Calculated properties

At the PBEsol level, the (010) AlBN2 surface (Pmc2_1, #26) (15.0 Å film) shows an electron affinity of 3.23 eV.
According to HSE06@PBE, the (100) Cs2InAlBr4Cl2 surface (I4/mmm, #139) (11.9 Å film) (remark: doubtful: the cell's symmetry or starting geometry may have kept it from a lower structure) has an electron affinity of 3.43 eV.
At the PBEsol level, the (100) GeSiO4 surface (Pmn2_1, #31) (4.2 Å film) shows an electron affinity of 6.92 eV.
At the HSE06 level, a sheet of HfZrSn2N4Cl4 shows an electron affinity of 5.23 eV.
At the PBEsol level, a (100) film of HfTiO4 (about 12 Å thick (on the ordered crystal's own axes), with Se for the outermost O) shows an electron affinity of 4.71 eV.
At the r2SCAN level, the (110) cristobalite-like germanium diselenide surface (I-42d, #122) (14.3 Å film) shows an electron affinity of 4.72 eV.
At the HSE06 level, the (100) Li3Cl2I surface (I4/mmm, #139) (3.9 Å film) shows an electron affinity of 1.70 eV.
According to PBEsol, a 2D sheet of InGaSe2 (remark: doubtful) has an electron affinity of 4.14 eV.